Calculated properties

Q: What does r²SCAN+SOC give for n-type carriers in phospham (PN2H) (#19)?
A: The Seebeck coefficient S at room temperature and doping concentration 1e+18 cm⁻³ is -540 μV K⁻¹, the Seebeck coefficient S at room temperature and doping concentration 1e+19 cm⁻³ is -347 μV K⁻¹, the Seebeck coefficient S at room temperature and doping concentration 1e+20 cm⁻³ is -186 μV K⁻¹ and the Seebeck coefficient S at room temperature and doping concentration 1e+21 cm⁻³ is -56 μV K⁻¹.

Q: What does r²SCAN+SOC give for electrons in InGaAsP (R3m) (remark: The undoped crystal's own electrons and holes change the coefficient by 10 μV/K or more up to 10¹⁸ per cm³ at 600 K and up to 10¹⁹ at 900 K, and the second set's often at heavier doping and lower temperature too. Those values hang on the gap, and on giving electrons and holes the same relaxation time. r2SCAN usually makes a gap too narrow. HSE06 gives these bands a gap of 0.61 eV)?
A: The Seebeck coefficient S at room temperature and doping concentration 1e+18 cm⁻³ is -170 μV K⁻¹, the Seebeck coefficient S at room temperature and doping concentration 1e+19 cm⁻³ is -61 μV K⁻¹ and the Seebeck coefficient S at room temperature and doping concentration 1e+20 cm⁻³ is -38 μV K⁻¹.